DFT results

compound & symmetry & method & calculated smallest direct gap [eV] \\
\hline
NaCuSe & Cmcm, #63 & r2SCAN meta-GGA & 2.187 \\
Ba2RhNbO6 & Fm-3m & TASK & 1.315 \\
Bi3O4Cl & P4/mmm, #123 & BEEF-vdW & 1.624 \\
rubidium azide & R-3m, #166 & GW (G₀W₀@HSE06) & 7.362 \\